Calculated properties

We ran DLPNO-CCSD(T)/CBS//B3LYP-D4 plus ωB97M-V/SMD solvation on the aqueous reaction CH3C(O)OOH + SiH2F(GeH3) → CH3COOH + SiHF(OH)(GeH3) (undissociated molecules at 1 mol/L in pure water, no explicit solvent) (remark: checked against only a few measurements) and found that its Gibbs free energy change for the reaction at 25 °C is -451.8 kJ/mol. We ran r2SCAN on H interstitial in amorphous In-Ga-Zn-O (In:Ga:Zn = 2:1:3) (charge state -1, H bonded to two In atoms (1.92 and 1.96 Å), closest O 2.67 Å away from H) (remark: a learned potential made the glass; this method's wavenumbers just missed their lab check) and found that its frequency of the highest harmonic H mode is 1456 cm^-1 and its Bader charge of H is -0.48 e. We ran r2SCAN on the fcc Rh(111) / 1 atomic plane of hcp Ti(0001) / fcc Rh(111) junction (lowest layer named first, shared in-plane supercell holding 16:13:16 surface cells, peak strain 1%, angle between close-packed rows across the lower interface 14°, across the upper 14°, metal on the two sides in twinned orientations) (remark: an idealized interface) and found that its Q_Bader/A of the lower Rh is -8.6 e/nm², its Bader charge transfer per unit area, Ti (positive when the Ti donates electrons) is 17.2 e/nm² and its net Bader charge per unit area of the upper Rh is -8.6 e/nm². When Ru(CO)₅* → Ru(CO)₄* + CO* on Ru(0001) precovered with 10.1 H atoms/nm² (surface cell area 1.59 nm²) is calculated with rev-vdW-DF2 (remark: the search may have missed a lower arrangement of the layer), the breaking Ru-O bond distance at the TS is 2.88 Å, the absolute value of the transition-state imaginary frequency, frozen slab is 92 cm^-1 and the net adsorbate charge at the transition state from Bader analysis is -0.92 e. When Pd interstitial migration in TiN (Fm-3m) is calculated with r2SCAN (remark: not checked against measurements), the 3D migration barrier is 0.57 eV and the highest saddle-point energy along the Pd diffusion path relative to bulk Pd is 10.76 eV. When the etch step *GeF2 + HF(g) → *GeF2-F + H (on 1 O) (HF splitting its H-F bond) on fluorinated rutile GeO2(110), with 5.6 terminal F and 5.6 bridging F per nm² (at a site with one Ge that starts bonded to O at 1.84, O at 1.84, O at 1.86, O at 1.86, F at 1.92 and F at 1.92 Å, 1.07 nm² cell) is calculated with r2SCAN+rVV10 (remark: not checked against measurements; other bonds change too; sensitive to the slab's thickness; the product isn't quite the equation's), the product energy relative to the separated reactants is 1.29 eV. When an In atom (with a share of the trapped electrons; neighbours O at 2.15, 2.21, 2.27 and 2.28 Å; nearest metal In at 2.80 Å; 1.74 Å from the defect) at an O vacancy (charge 0; the missing O was bonded to 3 In; nearest metals In at 1.7 Å, In at 2.0 Å, In at 2.6 Å, Zn at 3.3 Å and In at 3.6 Å) in amorphous In-Ga-Zn oxide (In:Ga:Zn = 3:1:1) is calculated with HSE06 on r2SCAN geometries (remark: such values missed their lab check, which had only other elements; a learned potential made the glass), the QCC C_Q for In-115 is -196 MHz and the quadrupolar asymmetry is 0.45. We ran rev-vdW-DF2//r2SCAN+rVV10 on the reaction C6H6N* + H2O → aniline + OH* at a full inhibitor layer of aniline (bound by aniline → C6H6N* + ½ H2; 2.0 per nm²) on clean Co(0001) (1.47 nm² supercell) (remark: r2SCAN+rVV10 missed its lab check on layers' densities and losses; an unconfirmed saddle; includes a rearrangement of the surface; the reference surface isn't in its lowest form; the saddle covers only part of the step; the top comes before the co-reactant splits) and found that its E_a from the adsorbed state is 0.06 eV. We ran optB88-vdW//rev-vdW-DF2 on the reaction Ru(acac)2* → Ru(acac)* + acac* on Ru/Si-terminated CsCl-type RuSi(110) (acac: acetylacetonate) (remark: this method puts whole depositions too far uphill) and found that its ΔE_r (each adsorbed species calculated separately) is 0.32 eV. When an H atom (neighbours Zn at 1.56 Å (which has 3 O), In at 1.99 Å (3 O), In at 2.36 Å (5 O); nearest O at 2.53 and 2.54 Å) at an O vacancy holding one H (charge -1; as H on metal; the missing O was bonded to 3 In and 1 Zn; nearest metals In at 1.8 Å, In at 2.0 Å, Zn at 2.1 Å, In at 3.2 Å and In at 3.4 Å) in amorphous indium zinc oxide with an atomic In:Zn ratio of 2:1 is calculated with r2SCAN (remark: such values missed their lab check, which had only other elements; a learned potential made the glass; it may ionize in a larger cell; metals trap two of the electrons, and in HSE06 such forms are almost never as stable as charge +1; includes a lasting rearrangement of the glass), the ²H quadrupole coupling constant C_Q is 0.062 MHz and the quadrupolar asymmetry is 0.59. When CH₂CCHCCH₂(a) → CH₂CCH(a) + CH₂C(a), Al₃Sc(111), Al/Sc termination is calculated with r2SCAN+rVV10//rev-vdW-DF2 (remark: the same calculation in rev-vdW-DF2 missed its lab check), the activation barrier relative to the adsorbed reactant is 1.20 eV. We ran optB88-vdW//rev-vdW-DF2 on the reaction Cu(dmap)* + H* → Cu* + Hdmap* on Al-terminated θ-CuAl2(001) (Hdmap: 1-dimethylamino-2-propanol, dmap: 1-dimethylamino-2-propoxide) (remark: this method puts whole depositions too far uphill; the surface itself rearranges) and found that its ΔE_r (each adsorbed species calculated separately) is 1.18 eV.